r²SCAN gives Cr4Na3O8 [C2/m] (remark: the magnetic order is undecided) a net magnetic moment of 0.73 μB/atom.
r2SCAN+U gives Pd2MnO6 [Pm] a net magnetic moment of 0.00 μB/atom.